Simulation summary

A substitutional iridium dopant (Ir_Si) in diamond cubic Si (Fd3̄m, #227) (neutral, 1 unpaired electron) was studied in r²SCAN (remark: rough, as its electronic state depends on the k-points), where its Ir self-force constant along the softest principal axis equals 17.4 eV/Å², its intermediate principal value of the onsite force-constant tensor Φ_ii of the iridium atom equals 17.4 eV/Å² and its Ir self-force constant along the stiffest principal axis equals 19.9 eV/Å². A substitutional iridium dopant (Ir_C) in cubic diamond (C) (charge +1) was studied in GGA-PBEsol (remark: from a small supercell, whose images affect the defect strongly), where its on-site IFC of Ir (isotropic) equals 53.3 eV/Å².